DFT results

hexagonal Rh2Sr2Br (space group P6_3/mmc)
functional: r2SCAN+rVV10
formation enthalpy: -0.93 eV/atom